First-principles data

Nb2CrFe2Ru in C2/m by vdW-DF-C09 (remark: doubtful: it includes the strain energy of another functional's geometry) → ΔE$_{mix}$ vs. R-3m Nb$_2$CrFe$_3$ and R-3m Nb$_2$CrRu$_3$ 3.338 meV atom⁻¹